compound & case & theory & remark & ¹H a$_{iso}$ [MHz] & ¹H hyperfine coupling tensor principal component (smallest in magnitude) [MHz] & principal ¹H hyperfine coupling constant of intermediate magnitude [MHz] & largest-magnitude principal value of the ¹H hyperfine tensor [MHz] \\
\hline
low-density amorphous InGaZnO$_{4}$ (5.24 g/cm³) & H atom (neighbours In at 2.29 Å (which has 5 O); nearest O at 2.36 and 2.42 Å) with the most spin in its sphere at interstitial H (charge 0; as H on metal; nearest metals In at 2.3 Å, Ga at 3.1 Å, In at 3.1 Å, Zn at 3.2 Å and In at 3.2 Å) & HSE06 on r2SCAN geometries & a learned potential made the glass; this form is never the stable one in HSE06 & 1258 & 1253 & 1258 & 1262 \\